First-principles data

crystal  symmetry  system  theory  remark  mean distance from Li to its 12 nearest neighbours [Å]
Li-Cd-Ag compound Li2Cd2Ag  P4/n, #85  2/2 SL  r2SCAN  doubtful  2.947